Task: estimate the PET-MAD-S 1.6 (machine-learned potential) result for WTiO4 [Pmn21].
Answer: lowest q = 0 optical phonon frequency ν_opt (minus sign if imaginary) 117.2 cm⁻¹

Task: estimate the DFT (PBE) result for Ti2La2O7 pyrochlore (under biaxial strain of +1% in the (001) plane).
Answer: theoretical band gap 2.71 eV
Measurements on unstrained Ti2La2O7 (monoclinic perovskite, P21) find a band gap of 3.8 eV.

Task: estimate the DFT (r2SCAN) result for SnCrSr2O6 [Fm-3m].
Answer: E_form -2.54 eV per atom

Q: What does PET-OMAD-S (machine-learned potential) give for MoTiZr2N4 [I-4m2]?
A: The lowest q = 0 optical phonon frequency ν_opt (minus sign if imaginary) is -137.7 cm⁻¹.

Task: estimate the DFT (PBEsol) result for AlN [Fm-3m] (+3.6% shear strain between [001] and [110]).
Answer: ε∞ (isotropic average) 5.163
Experimentally, unstrained AlN (P63mc) has an electronic permittivity of 4.6.

Task: estimate the DFT (LDA) result for Al2AsSb [R3m].
Answer: lowest q = 0 optical phonon frequency ν_opt (minus sign if imaginary) 60.56 cm⁻¹

Q: What does PBEsol+D3 give for AlGaInAs3 [P3m1]?
A: The E_form is -0.28 eV per atom.

Q: What does DFT (r2SCAN) give for MgTaNbO6 [P-421m]?
A: The hole effective mass (harmonic mean over directions) is 1.962 m₀.

Task: estimate the DFT (PBEsol) result for La2O3 [P6/mmm] (under biaxial strain of -2% in the (0001) plane).
Answer: lowest q = 0 optical phonon frequency ν_opt (minus sign if imaginary) 81.71 cm⁻¹, ε∞ (isotropic average) 3.776 and polarization-averaged long-wavelength refractive index 1.943
When unstrained La2O3 (P-3m1) is measured, the electronic permittivity is 4 (refractive index squared). When unstrained La2O3 (phase not stated) is measured, the refractive index is 1.88 (at 525 nm, approximate, for 500-550 nm).

Task: estimate the PBE+U result for V2Pb3O7 [Ccce].
Answer: E_form -1.96 eV per atom

Q: What does DFT (PBEsol) give for SnTiCa2O6 [P4mm]?
A: The density ρ is 4.554 g/cm^3, the average nearest-neighbour interatomic distance is 2.033 Å, the a is 3.901 Å and the first-shell ⟨d⟩ at the Ca site is 2.701 Å.

Q: What does DFT (r2SCAN) give for NiAl [C2/m] (+2% biaxial strain in the (010) plane)?
A: The first-shell Ni bond distance (max.) is 2.784 Å and the strain perpendicular to the (010) plane is -1.567 %.